Calculated properties

With HSE06 (partly with r²SCAN force constants) + T-matrix and Boltzmann transport, we obtain for Ir at the C position (Ir_{C}) in 4H-SiC (space group P63mc, no. 186) (4H polytype, quasi-cubic (k) C site, charge +1, no free-carrier scattering, 1e20 defects/cm³) (remark: the same calculation in r2SCAN missed its lab check on dopants that give free carriers; the defect's scattering is probably a little low; from a small supercell, whose images affect the defect strongly) an average inverse relaxation time for phonon-defect scattering at 2 THz (force-constant change ΔK only) of 0.15 ns⁻¹, an average inverse relaxation time for phonon-defect scattering at 3 THz (force-constant change ΔK only) of 1.3 ns⁻¹, an average inverse relaxation time for phonon-defect scattering at 4 THz (force-constant change ΔK only) of 120 ns⁻¹, an average inverse relaxation time for phonon-defect scattering at 6 THz (force-constant change ΔK only) of 150 ns⁻¹, an average inverse relaxation time for phonon-defect scattering at 8 THz (force-constant change ΔK only) of 110 ns⁻¹ and an average inverse relaxation time for phonon-defect scattering at 12 THz (force-constant change ΔK only) of 100 ns⁻¹.